Computed values

1. ordered Mg0.25Zn0.75TiO3 (#146): r2SCAN calculated electronic band gap 3.38 eV
2. beta-YF3: evGW0 calculated electronic band gap 12.79 eV
3. IrAsS (#29): HSE06 calculated electronic band gap 2.22 eV
4. RhVO4 (#113), NSP calculation: r2SCAN+U calculated electronic band gap 0.39 eV